Q: What does PET-OMAD-S (machine-learned potential) give for an isolated sheet of W₂SeTe₃ (+0.75% biaxial strain in its plane)?
A: The strain energy is 1.503 meV atom⁻¹ and the mean normal membrane stress (tension positive) is 0.913 N/m.

Task: estimate the rev-vdW-DF2 result for FeNiCl₄ in C2/m.
Answer: average volume per atom 20.0 A^3/atom